Q: What does r2SCAN give for the (110) surface of Ba2Sr2Zn (I4/mmm) (8.7 Å film)?
A: The surface energy is 0.39 J/m2.

Q: What does HSE06 give for thortveitite (Sc2Si2O7) (C2/m)?
A: The computed largest energy gap near the Fermi level is 6.366 eV and the computed HOMO-LUMO energy gap ΔEHL is 6.366 eV.

Task: estimate the HSE06 result for the tetragonal Mn2Al(101) surface (I4/mmm) (10.5 Å thick film) (remark: doubtful).
Answer: D(E) averaged from about 0.2 eV below to about 0.2 eV above EF 0.432 states/eV per atom

Q: What does SevenNet-l3i5 (machine-learned potential) give for monoclinic NbW3Mo6 (P2_1/m)?
A: The volume is 16.2 Å3/atom.

Task: estimate the HSE06 result for the hexagonal Ti3ZnN(10-10) surface (P6_3/mmc) (4.9 Å thick film).
Answer: electron work function 4.28 eV

Task: estimate the HSEsol+SOC result for the orthorhombic Sc5Bi(100) surface (Cmmm) (6.7 Å thick film) (remark: doubtful: it includes the strain energy of another functional's geometry).
Answer: surface energy 1.09 J/m2

Q: What does LDA give for a Bi dopant on a Sn site (Bi_Sn) (site 2 of 2) in rhombohedral Sn3Te4 (R-3m) (1-in-12 replacement) (remark: doubtful: it includes the strain energy of another functional's geometry)?
A: The substitutional energy is 0.15 eV.

Q: What does LDA give for a neutral Te vacancy (V_Te) (site 1 of 2) in a sheet of CuAlTe2 (36 atoms per supercell)?
A: The computed largest energy gap near the Fermi level is 0.983 eV and the computed HOMO-LUMO energy gap ΔEHL is 0.983 eV.